First-principles data

1. trinickel silicide (Pm-3m, no. 221), Os dissolved, rich limits set by the pure elements or spontaneous vacancies, ignoring other compounds: RPBE on r2SCAN geometries (remark: the same calculation in r2SCAN missed its lab check) equilibrium activation energy for diffusion by the Ni vacancy mechanism, relative to its most stable site (Ni-rich limit) 2.52 eV, Si-rich equilibrium activation enthalpy of diffusion via V_Ni, with its most stable site as the zero of energy 1.95 eV